[r2SCAN + SOC] rhombohedral Ba2LaSbO6 (R-3): r²SCAN energy gap with spin-orbit interaction = 4.91 eV
[r2SCAN + SOC] triclinic C40H34N4 (P-1): r²SCAN energy gap with spin-orbit interaction = 1.48 eV
[r2SCAN + SOC] In2SnSe4 (P-42m): r²SCAN energy gap with spin-orbit interaction = 0.40 eV
[r2SCAN + SOC] orthorhombic Cs3InI4 (Cmmm): r²SCAN energy gap with spin-orbit interaction = 3.19 eV
[r2SCAN + SOC] monoclinic Ba2ZnSi2S7 (C2/c): r²SCAN energy gap with spin-orbit interaction = 3.22 eV
[r2SCAN + SOC] tetragonal Li2BaZrS4 (I-42m): r²SCAN energy gap with spin-orbit interaction = 3.03 eV
[r2SCAN + SOC] CsNaIn2I4 (P2/m): r²SCAN energy gap with spin-orbit interaction = 2.10 eV
[r2SCAN + SOC] monoclinic Li5TaO5 (C2/m): r²SCAN energy gap with spin-orbit interaction = 4.27 eV
[r2SCAN + SOC] C38H30Cl2O2P2Ru (P-1): r²SCAN energy gap with spin-orbit interaction = 2.81 eV
[r2SCAN + SOC] H-form phosphoric anhydride: r²SCAN energy gap with spin-orbit interaction = 6.52 eV [lab value: P4O10 (amorphous): optical gap = 8.6 eV (UV absorption edge)]
[r2SCAN + SOC] monoclinic Ga7BN8 (Cm): r²SCAN energy gap with spin-orbit interaction = 2.54 eV
[r2SCAN + SOC] rhombohedral RbBiSeS (R3m): r²SCAN energy gap with spin-orbit interaction = 1.05 eV